DFT results

When antifluorite Na2S [Fm-3m] (+0.8% biaxial strain in the (001) plane) is calculated with DFT (LDA), the strain energy is 0.566 meV per atom and the avg. in-plane stress (+ = tension) is 0.519 GPa. When CdMg4O5 [I-4m2] (-2.4% biaxial (001) strain at constant perpendicular cell length) is calculated with SCAN, the strain energy is 12.93 meV per atom and the avg. in-plane stress (+ = tension) is -6.981 GPa. We ran optB88-vdW on Rb5Cl3Br2 [Immm] ((001)-plane biaxial strain: -0.5%) and found that its strain energy is 0.162 meV per atom and its avg. in-plane stress (+ = tension) is -0.147 GPa. We ran DFT (PBEsol) on HfSn3S8 [R-3m] ((0001)-plane biaxial strain: +1.5%) and found that its strain energy is 2.549 meV per atom and its avg. in-plane stress (+ = tension) is 1.311 GPa. We ran PET-OMat-S (machine-learned potential) on TaNbC2 [P-6m2] ((11-20)-plane biaxial strain: -2.4%) and found that its strain energy is 24.06 meV per atom and its avg. in-plane stress (+ = tension) is -13.58 GPa. We ran Tersoff (force field) on Ge3Si [P3m1] (+1.5% biaxial (0001) strain at constant perpendicular cell length) and found that its strain energy is 6.167 meV per atom and its avg. in-plane stress (+ = tension) is 2.905 GPa. When Pb6SeTe5 [P-3m1] (+2% uniaxial strain along [11-20], other dimensions held) is calculated with GFN1-xTB (tight binding), the strain energy is 5.925 meV per atom and the tension-positive uniaxial stress is 3.177 GPa. When TaMnGe4 [C2/m] (under uniaxial strain of -1.2% in the [010] direction) is calculated with PET-OMat-S (machine-learned potential), the strain energy is 0.671 meV per atom and the tension-positive uniaxial stress is -1.272 GPa. When β-Ag2Te [P21/c] (+1.6% biaxial strain in the (010) plane, other dimensions held) is calculated with DFT (PBE), the strain energy is 4.622 meV per atom and the avg. in-plane stress (+ = tension) is 1.911 GPa. We ran vdW-DF-C09 on cubic SrTiO3 [Pm-3m] (shear strain of +2.25% between the [110] and [001] directions) and found that its strain energy is 2.251 meV per atom and its τ_shear is 2.704 GPa. We ran DFT (r2SCAN) on ScPb2TaO6 [Amm2] (-2% biaxial strain in the (001) plane) and found that its strain energy is 9.923 meV per atom and its avg. in-plane stress (+ = tension) is -5.894 GPa. We ran PET-MAD-S 1.6 (machine-learned potential) on orthorhombic ZnSiN2 [Pna21] (under uniaxial strain of -2% in the [001] direction) and found that its strain energy is 5.054 meV per atom and its tension-positive uniaxial stress is -7.790 GPa. When Al5PAs4 [R3m] ((0001)-plane biaxial strain: +2%) is calculated with PET-OMAD-S (machine-learned potential), the strain energy is 8.317 meV per atom and the avg. in-plane stress (+ = tension) is 2.905 GPa. When In2AlP2Sb [Imm2] ((001)-plane biaxial strain: -1%) is calculated with MACE-MPA-0 (machine-learned potential), the strain energy is 1.279 meV per atom and the avg. in-plane stress (+ = tension) is -0.756 GPa. We ran SevenNet-0 (machine-learned potential) on Pb2BiTaO6 [Amm2] ((001)-plane biaxial strain: +2.4%) and found that its strain energy is 6.670 meV per atom and its avg. in-plane stress (+ = tension) is 2.517 GPa. When CsLaS2 [R-3m] (shear strain of +1.5% between the [0001] and [1-100] directions) is calculated with PET-MAD-S 1.6 (machine-learned potential), the strain energy is 0.532 meV per atom and the τ_shear is 0.349 GPa. When TaWMo2Se8 [Pmm2] (shear strain of +1.12% between the [100] and [001] directions) is calculated with PBE+D3(BJ), the strain energy is 0.556 meV per atom and the τ_shear is 0.781 GPa. When BaPbZr2O6 [Amm2] ((001)-plane biaxial strain: +4.5%) is calculated with MACE-MPA-0+D3(BJ) (machine-learned potential), the strain energy is 47.78 meV per atom and the avg. in-plane stress (+ = tension) is 10.68 GPa. When TiNb4CN4 [C2/m] (+2% uniaxial strain along [100]) is calculated with PET-OMat-S (machine-learned potential), the strain energy is 3.544 meV per atom and the tension-positive uniaxial stress is 5.101 GPa. We ran DFT (PBEsol) on TaNO [C2/m] (+2.25% uniaxial strain along [010], other dimensions held) and found that its strain energy is 8.178 meV per atom and its tension-positive uniaxial stress is 8.873 GPa. We ran r²SCAN+D3(BJ) on SnGeSSe3 [P3m1] (under uniaxial strain of +1% in the [1-100] direction) and found that its strain energy is 0.804 meV per atom and its tension-positive uniaxial stress is 1.117 GPa. When ZrHfSiO6 [P2] (under uniaxial strain of +3% in the [010] direction) is calculated with DFT (PBEsol), the strain energy is 2.609 meV per atom and the tension-positive uniaxial stress is 1.423 GPa. We ran PET-MAD-S 1.6 (machine-learned potential) on In [I4/mmm] (+2.4% biaxial strain in the (001) plane) and found that its strain energy is 2.438 meV per atom and its avg. in-plane stress (+ = tension) is 0.584 GPa. When Zr3HfO8 [Amm2] (+1.5% biaxial (001) strain at constant perpendicular cell length) is calculated with DFT (PBEsol), the strain energy is 8.892 meV per atom and the avg. in-plane stress (+ = tension) is 8.703 GPa. When Pt3Ni3Sn2 [P-4m2] (-2.4% uniaxial strain along [110]) is calculated with DFT (PBEsol), the strain energy is 6.817 meV per atom and the tension-positive uniaxial stress is -6.430 GPa. When Sc2GeSiO7 [Cm] ((001)-plane biaxial strain: -3%) is calculated with MACE-MPA-0+D3(BJ) (machine-learned potential), the strain energy is 12.72 meV per atom and the avg. in-plane stress (+ = tension) is -5.812 GPa. We ran MACE-MPA-0+D3(BJ) (machine-learned potential) on BiSb3Se3Te3 [R3m] ((001)-plane biaxial strain: +1.6%) and found that its strain energy is 2.802 meV per atom and its avg. in-plane stress (+ = tension) is 0.935 GPa. We ran DFT (r2SCAN) on Mg3SbBi [P3m1] (-1.6% biaxial strain in the (0001) plane) and found that its strain energy is 4.635 meV per atom and its avg. in-plane stress (+ = tension) is -1.770 GPa. We ran SevenNet-0+D3(BJ) (machine-learned potential) on Hf2ZrS6 [R-3] (+2% biaxial (0001) strain at constant perpendicular cell length) and found that its strain energy is 8.991 meV per atom and its avg. in-plane stress (+ = tension) is 3.213 GPa. We ran PET-MAD-S 1.6 (machine-learned potential) on YScV2Si4S4 [I4mm] (+1.6% biaxial strain in the (001) plane) and found that its strain energy is 6.338 meV per atom and its avg. in-plane stress (+ = tension) is 3.852 GPa. When MgZnO2 [R-3m] (under uniaxial strain of -2.4% in the [1-100] direction) is calculated with rigid-ion Morse (force field), the strain energy is 4.734 meV per atom and the tension-positive uniaxial stress is -6.823 GPa. When 4H-SiC (under uniaxial strain of +0.8% in the [1-100] direction) is calculated with PW91, the strain energy is 0.922 meV per atom and the tension-positive uniaxial stress is 3.672 GPa.